Computed values

Within WC, Pb4MgSe4S in I4 (remark: doubtful: it includes the strain energy of another functional's geometry) is found to have a formation energy from the elements of -0.75 eV atom⁻¹.
Within DFT (PBEsol), Sr2Mg2Zn3CuSi4 in Cm is found to have an average volume per atom of 19.0 Å³ per atom.